DFT results

α-cristobalite SiO2(101) with 4.9 single silanols per nm², surface O atom (bonded to Si, and to Si of the adsorbate; 0.3 Å below the adsorbate-free surface's top heavy atom) beside the adsorbed product of the step O-Si(nPr)(OMe)2* + H2O → O-Si(OH)(OMe)2* + C3H8 (earlier: Si(nPr)(OMe)3 binds at O-H and loses OMe as MeOH), coverage 0.61 per nm²; r²SCAN+rVV10 (remark: the product may have lower forms); d_O-Si 1.61 angstrom; surface–adsorbate O–Si bond length 1.62 angstrom